DFT results

Compound; Space group; System; Functional; Remark; Substitution energy [eV]
tetragonal AgCu2SbTe4; I-42m; As substitutional on Te, 1 in every 20 substituted; GAM; -; 0.75
trigonal Ga4Al4TeSe7; P3m1; Zn substitutional on Ga (site 2 of 4), 1 in every 16 substituted; r2SCAN+D3(BJ); -; 0.91
monoclinic TlBC4N4 (thallium tetracyanoborate); C2/c; Si substitutional on C, 1 in every 16 substituted; GAM; doubtful: it includes the strain energy of another functional's geometry; 2.08
cubic Ta3Zn2N; P4132; Nb substitutional on Ta, 1 in every 12 substituted; PET-OMAD-S (machine-learned potential); -; -0.14
tetragonal MnCoGa2; P4/mmm; Ir substitutional on Co, 1 in every 8 substituted; DFT (PBEsol); -; 0.07
rhombohedral MgYSc4Se8; R3m; Cl substitutional on Se (next to 1 Mg and 3 Sc), 1 in every 16 substituted; r2SCAN+SOC; doubtful: it includes the strain energy of another functional's geometry; 0.38
NiAs-type aluminum arsenide; P63/mmc; N substitutional on As, 1 in every 24 substituted; PET-MAD-S 1.6 (machine-learned potential); -; -0.05
hexagonal Sc4C2SbP; P-6m2; Bi substitutional on Sb, 1 in every 4 substituted; PET-OMAD-S (machine-learned potential); -; 0.22